DFT-r2SCAN gives ordered GeS0.25Se0.75 (Pm, #6) ([100] axis strained by +3.6%, remaining dimensions unchanged) a theoretical smallest direct gap of 1.531 eV.
B3LYP predicts that ordered In0.75Al0.25N (P3m1, #156) has a theoretical smallest direct gap of 1.770 eV.
DFT (LDA) predicts that MoNi (P4/mmm, #123) (+1.6% isotropic strain within the (001) plane) has a volume of 13 Å³/atom.
PW91 gives InScO3 (P63/mmc, #194) (remark: without LO-TO splitting) a highest zone-center phonon of 627 cm-1.
DFT-PBEsol predicts that ordered In0.4Ga0.6As (C2, #5) has a density of 5.454 g/cm³, a mean distance to the nearest neighbour of 2.490 Å, a lattice constant a of 13.00 Å, a lattice constant b of 5.835 Å, a lattice constant c of 9.197 Å and a β of the conventional cell of 134.8 °.
DFT-PBEsol predicts that Co2PtNi (Cmmm, #65) has a magnetic moment of 1.1 μB/atom.
DFT-PBE predicts that Tl2Te5 (I4/m, #87) (remark: doubtful) has a Poisson's ratio (Hill average) of 0.253.
mBJ predicts that MnSb2F12 (P-1) has a largest spin moment on one atom of 4.687 μB.